Calculated properties

- SiO$_2$ (amorphous, Si-CH$_3$ coverage 4.1 nm⁻²), N atom (in a molecule with no bond to the surface; bonded to 2 C) of intact adsorbed imidazole, θ = 0.69 nm⁻²: r²SCAN ΔSCF on r²SCAN+rVV10 geometries (remark: not checked against measurements; one small patch, and a learned potential made the glass) core-level N 1s binding-energy shift (relative to N bonded to 2 C in gaseous imidazole) -1.30 eV, initial-state part of the N 1s shift (relative to N bonded to 2 C in gaseous imidazole) -0.31 eV, final-state (screening) part of the N 1s shift (relative to N bonded to 2 C in gaseous imidazole) -0.99 eV
- beta-silicon nitride (space group P6$_3$/m), Mg-for-Si substitution next to a C-for-Si substitution (MgSi–CSi), charge -2, atom: N with 1 C at 1.32 Å, 1 Si at 1.72 Å and 1 Mg at 2.02 Å, 1.3 Å from the defect: r²SCAN ΔSCF (remark: such values missed their lab check) ΔE$_B$(N 1s) relative to the same site in the perfect lattice -1.06 eV, N 1s core-level binding energy shift relative to the average over N sites in the perfect crystal -0.96 eV, initial-state contribution to the N 1s core-level shift relative to the same site in the perfect crystal -0.98 eV, screening contribution to the N 1s binding-energy shift with respect to the corresponding site in the pristine crystal -0.08 eV